Rh (fcc) sigma-3 (112)[1-10] symmetric tilt grain boundary containing Zn (one solute per 0.71 nm² of boundary area) was studied in r²SCAN (remark: not checked against measurements), where its solute segregation energy at the fracture surface, lowest-energy site of both surfaces, relative to a substitutional site in bulk Rh (negative means attraction to the surface) equals -0.75 eV.